DFT results

Calculations on neutral antisite Pb on the Sn sublattice (Pb$_{Sn}$) in lead tin telluride PbSn$_2$Te$_3$ (space group Immm, #71) (30-atom cell, from the pure elements) with HSE06 (remark: doubtful: it includes the strain energy of another functional's geometry) yield an E$_{form}$ of -0.4 eV.
With MS-B86bl, we obtain for a neutral Li self-interstitial (Li$_{i}$) in Li$_2$SrAsH (space group Cmcm, #63) (40-atom cell, from the pure elements) (remark: doubtful: it includes the strain energy of another functional's geometry) an E$_{form}$ of 2.0 eV.
Calculations on a neutral F interstitial in GaAl3P2As2 (space group R3m) (32-atom cell, from the pure elements) with MS2 (remark: doubtful: it includes the strain energy of another functional's geometry) yield an E$_{form}$ of -1.5 eV.
With r2SCAN+rVV10, we obtain for neutral antisite Mo on the Se sublattice (Mo$_{Se}$) (site 2 of 3) in WMoSSe$_3$ (space group Pmm2, #25) (48-atom cell, from the pure elements) an E$_{form}$ of 4.8 eV.